Calculated properties

RPBE gives Ti on Si's site in PtSi (Pnma) (remark: not checked against measurements; the crystal distorts easily, so it may depend on the cell) a formation energy relative to that of Ti's most stable site (extreme Pt-rich limit, where a native defect costs no energy) of 0.46 eV, a formation energy relative to that of Ti's most stable site (extreme Si-rich limit, where a native defect costs no energy) of 1.62 eV and a formation energy relative to that of Ti's most stable site (chemical potentials midway between their two extremes) of 1.04 eV.
optB88-vdW//r2SCAN+rVV10 predicts that the reaction O-H* + HfCp(NMe2)3 → O-Hf(C5H5)(NMe2)2* + HNMe2 (HfCp(NMe2)3 = (cyclopentadienyl)tris(dimethylamido)hafnium) at a full inhibitor layer of pivalic acid (bound by tBuCOOH + OH* → C5H9O2* + H2O; 2.8 per nm²), less one molecule per cell, on amorphous SiO$_2$ with 4.1 OH per 100 Å² of surface (lateral cell area: 1.45 nm²) (remark: not checked against measurements; an unconfirmed saddle; one patch of a glass that a learned potential made; the slab has a lower form) has a transition-state energy (relative to the separated reactants) of -0.65 eV, an activation barrier (from the adsorbed state) of 0.74 eV and a shift of the transition-state energy by the inhibitor (inhibited less uninhibited surface, each at its best site) of 1.26 eV.